{"compound": "Mg2ScWO6", "space_group": "No. 1", "method": "r2SCAN+U", "Pugh's ductility index (B/G)": 2.01, "longitudinal wave speed c_L [km s⁻¹]": 7.14, "transverse elastic wave velocity v_t [km s⁻¹]": 3.91, "average sound velocity [km s⁻¹]": 4.36, "Θ_D [K]": 585, "minimum phonon thermal conductivity [W m-1 K-1]": 1.7}